Calculated properties

rMS-RPBEl gives CuAs [P$\bar{3}$m1] a calculated band gap of 0.0 eV.